Computed values

According to r²SCAN+rVV10, the reaction [C6H6N]* + Ru(tmm)(CO)3 → [C6H6N]Ru(tmm)(CO)2* + CO (Ru(tmm)(CO)3 = tricarbonyl(trimethylenemethane)ruthenium) at a full inhibitor layer of aniline (bound by aniline + OH* → C6H6N* + H2O; 3.8 per nm²), less one molecule per cell, on disordered RuO2 on Ru(0001) with an OH density of 3.8 nm⁻² (ruthenium native-oxide model) (surface cell area 1.57 nm²) (remark: not checked against measurements; a spectator ligand has slipped on or left its metal; one patch of a glass that a learned potential made) has an energy of the separated products relative to the separated reactants of 1.36 eV.
At the optB88-vdW//rev-vdW-DF2 level, COH* dissociation to CO* + H* at the (110) surface of tungsten (remark: not checked against measurements) shows a reaction energy with each species adsorbed separately of -0.70 eV.
At the RPBE//rev-vdW-DF2 level, the step c-[CH2CH2CH2CH2CH2CH2CH2CH](ad) → c-[CH2CH2CH2CH2CH2CH2CHCH](ad) + H(ad) on the Si-terminated (011) facet of PtSi (b < a < c) (remark: not checked against measurements) shows a reaction energy with each species adsorbed separately of -0.30 eV.
According to r²SCAN+rVV10//rev-vdW-DF2, cyclo[CH(O)CHCHCHCHCH]* → C6H6* + O* on Ir(111) (remark: not checked against measurements) has a reaction energy with each species adsorbed separately of -0.53 eV.